Computed values

According to rev-vdW-DF2, adsorbed Co(PF₂) on Al/Co-terminated CoAl(110) has a shortest bond from adsorbate Co to surface Co of 2.29 Å, a shortest bond from adsorbate Co to surface Al of 2.33 Å, a shortest bond from adsorbate P to surface Co of 2.10 Å, a shortest bond from adsorbate P to surface Al of 2.71 Å, a Co-F bond length within the adsorbate of 2.14 Å and a longest F-P bond length within the adsorbate of 1.73 Å.